Simulation summary

Q: What does LDA give for BeCuS2 in #115?
A: The volume is 14.9 Å³ per atom.

Q: What does PET-MAD-S 1.6 (machine-learned potential) give for NbGa2 in #191?
A: The volume is 15.8 Å³ per atom.